Computed values

crystal, space group, method, root-mean-square Fermi velocity [10⁵ m/s], plasma frequency along a [eV], plasma frequency along b [eV], plasma frequency along c [eV]
Cu3GeS4, I-42m, DFT (r2SCAN), 3.07, 2.92, 2.92, 2.86
Ba4In2N, I41/amd, DFT (r2SCAN), 2.45, 1.89, 1.89, 0.71
Y5AlTe4, I4/m, DFT (r2SCAN), 6.12, 3.22, 3.22, 3.82
Ti3NbC4, Cmmm, DFT (r2SCAN), 6.71, 5.14, 5.19, 5.11